DFT results

Task: estimate the AM05 result for Mg<sub>4</sub>RbPAs<sub>2</sub> in P4/mmm.
Answer: hole mass (harmonic mean over directions) 0.719 m_e, shear modulus (Hill average) 15.07 GPa, Young's modulus (Hill average) 37.96 GPa, elastic constant C11 82.52 GPa and elastic constant C12 13.17 GPa

Q: What does EAM (force field) give for Ta<sub>8</sub>Ni<sub>3</sub>Pt intermetallic in I4<sub>1</sub>22?
A: The transverse speed of sound in a polycrystal is 1.820 km/s and the elastic Debye temperature is 242.0 K.

Q: What does PBEsol give for InAu<sub>2</sub>BS<sub>4</sub> in I-4 (on the lattice of Ag2InBS4)?
A: The calculated band gap is 0.00 eV.

Q: What does r2SCAN give for Hf2GeSiO8 in P2/m (on the lattice of Hf2SnSiO8)?
A: The hole mass (harmonic mean over directions) is 1.791 m_e.

Q: What does r2SCAN give for Ga<sub>2</sub>Al<sub>6</sub>P<sub>6</sub>BiSb in Cm (at 1.5 GPa)?
A: The lattice constant a is 27.14 Å, the lattice constant b is 3.958 Å, the lattice constant c is 6.856 Å, the density is 3.812 g/cm³, the mean distance to the nearest neighbour is 2.395 Å and the shortest distance from P to its first shell of neighbours is 2.348 Å.

Q: What does PET-OMat-S (machine-learned potential) give for α-ThSi2-type LaSi<sub>2</sub>?
A: The volume is 21.7 Å³ per atom.

Q: What does HSE06 give for strontium calcium ruthenium oxide (Sr<sub>2</sub>CaRuO<sub>6</sub>) in I4/m (-1.6% biaxial strain in the (001) plane)?
A: The largest spin moment on one atom is 1.176 μB, the energy relative to the unstrained cell is 5.042 meV/atom and the mean in-plane stress, positive in tension is -3.831 GPa.

Task: estimate the HSE06 result for tin bismuth sulfide (SnBi<sub>4</sub>S<sub>7</sub>) in Cm.
Answer: volume 26.5 Å³ per atom

Q: What does AK13 give for bismuth tungsten oxide (Bi<sub>2</sub>WO<sub>6</sub>) in C2/m (-4.5% uniaxial strain along [010]) (remark: doubtful)?
A: The mean electron effective mass is 1.84 electron masses.

Q: What does PET-OMat-S (machine-learned potential) give for copper cadmium gallium sulfide (CuCd<sub>2</sub>GaS<sub>4</sub>) in Pmn2<sub>1</sub>?
A: The shear modulus (Hill average) is 23.08 GPa, the Young's modulus (Hill average) is 61.54 GPa, the Poisson's ratio (Hill average) is 0.333, the longitudinal speed of sound in a polycrystal is 4.524 km/s, the transverse speed of sound in a polycrystal is 2.263 km/s and the elastic Debye temperature is 268.1 K.

Task: estimate the r2SCAN result for Ti8NiHg3 in P4/mmm (on the lattice of Ti8NiZn3).
Answer: density of states within about 0.4 eV of the Fermi level 0.849 states/eV per atom

Task: estimate the PET-OMat-S (machine-learned potential) result for Pt<sub>3</sub>Ni<sub>4</sub>Cu intermetallic in I4/mmm.
Answer: shear modulus (Hill average) 79.60 GPa, Young's modulus (Hill average) 211.0 GPa, elastic constant C11 283.5 GPa, elastic constant C12 164.0 GPa, elastic constant C13 167.7 GPa and elastic constant C33 248.4 GPa